Computed values

Compound, Space group, Case, Method, Remark, Result
LaPt₂Zn₂, I4/mmm, -, PBEsol, -, density of states N(E) averaged over approximately EF ± 0.2 eV 0.424 states/eV per atom
Cu2NiSnO4, P2/m, -, N12, -, theoretical largest gap near EF 0.489 eV; theoretical ε(lowest unoccupied) − ε(highest occupied) 0.489 eV
Pb₄S₅Sn, I4/m, "(100) surface, thickness t = 18.6 Å", HSE06, -, mean nearest-neighbor separation 2.686 Å; separation of the film's two opposite outermost atomic planes 17.81 Å; minimum interatomic distance 2.560 Å
Pb₇Se₅Te₂, C2/m, "neutral Se vacancy (site 3 of 3), 42 atoms/cell", HISS, -, theoretical largest gap near EF 0.685 eV; theoretical ε(lowest unoccupied) − ε(highest occupied) 0.685 eV
Ge5Si4C, R3m, "(11-20) surface, 7.6 Å film", HISS, doubtful: it includes the strain energy of another functional's geometry, surface formation energy 1.1 J/m^2
BeZn3S4, P-43m, "Cd substituting for Zn, 1 in 12", LDA, doubtful: it includes the strain energy of another functional's geometry, substitution energy 0.7 eV
CSi₇Sn₈, P1, "Co dopant on a Si site (site 7 of 7), substitution level 1/14", PBEsol, -, density of states N(E) averaged over approximately EF ± 0.4 eV 0.251 states/eV per atom
N₃YZr₂, I4/mmm, "(001) surface, thickness t = 20.9 Å", r2SCAN, -, surface formation energy 1.7 J/m^2